DFT results

When SnPTe3 (R-3) is calculated with HSE06+D3, the atomic volume is 30.6 Å³/atom.

We ran DFT (r2SCAN) on L12 Cu3Al and found that its majority-minus-minority spin polarisation of the current is 0.00 %, its smallest principal plasma frequency is 9.27 eV, its highest Drude plasma frequency along any direction is 9.27 eV, its ρλ is 6.9 10⁻¹⁶ Ω m², its best-axis ρλ product is 6.9 10⁻¹⁶ Ω m² and its worst-axis ρλ product is 6.9 10⁻¹⁶ Ω m².

When BaSn3S4 (110) (Pm) is calculated with r2SCAN+rVV10, the surface energy per unit area is 0.47 J m-2.

When ordered Hf0.5Zr0.5Au2 (P4/mmm) (spin polarization neglected) is calculated with DFT (r2SCAN), the atomic volume is 18.6 Å³/atom.

We ran DFT (r2SCAN) on In3Sn (Pm-3m) and found that its majority-minus-minority spin polarisation of the current is 0.00 %, its smallest principal plasma frequency is 9.93 eV, its highest Drude plasma frequency along any direction is 9.93 eV, its ρλ is 7.6 10⁻¹⁶ Ω m², its best-axis ρλ product is 7.6 10⁻¹⁶ Ω m² and its worst-axis ρλ product is 7.6 10⁻¹⁶ Ω m².

We ran hybrid DFT (HSE06) on YTaNb2O6 (C222_1) and found that its calculated minimum direct band gap is 2.27 eV and its calculated energy gap including spin-orbit interaction is 2.18 eV.

When Cu2SCl (R3m) is calculated with DFT (r2SCAN), the spectral width of the transparent region above the lowest plasmon frequency is 0.30 eV, the hyperbolic window width ΔE is 0.20 eV, the CIE 1976 a,b chroma is 36, the CIELAB L* is 38, the redness (a*) is 31 and the b* color value (+ yellow, − blue) is 17.

When La2CoIrB2 (P2_1) is calculated with DFT (r2SCAN), the crystallographic density D_x is 8.43 g/cm^3, the decomposition energy (negative if stable) is 58 meV/atom, the cohesive energy (E_coh) is 5.90 eV/atom and the DOS at E_F is 0.26 per eV per atom.

We ran DFT (r2SCAN) on the (11-1) surface of BeAs2 (C2/c) and found that its surface energy per unit area is 0.71 J m-2.

We ran hybrid DFT (HSE06) on K3Bi2InS6 (P-3m1) and found that its frequency of the highest optical mode at Γ calculated with the HSE06 hybrid functional, neglecting LO–TO splitting is 282 cm-1, its IR intensity of the strongest mode (HSE06) is 2236 km/mol per formula unit, its volume-normalized sum of all IR mode intensities calculated with HSE06 is 19.04 km/mol per Å³, its fraction of the total IR intensity in the strongest line (HSE06) is 38 % and its HSE06 frequency of the most intense IR mode is 128 cm-1.

We ran DFT (r2SCAN) on Li2Ta2TeSe3 (P3m1) and found that its net spin moment is 0.00 Bohr magnetons per atom.

When BaIr4Si4 (I4/m) is calculated with DFT (r2SCAN), the net spin moment is 0.00 Bohr magnetons per atom.